DFT results

r2SCAN+SOC predicts that a (10-10) slab of Be2Ru (P63/mmc) (film 7.5 angstroms in thickness) (remark: doubtful: it includes the strain energy of another functional's geometry) has an E_surf of 3.1 J/m².
r2SCAN meta-GGA gives a neutral vacancy on the Ca sublattice (V_Ca) in CaYPd4Ga2 (P-6m2) (calculated in a cell of 32 atoms) a mean outward NN displacement Δr around the defect of -0.019 Å and a largest displacement of a host atom of 0.156 Å.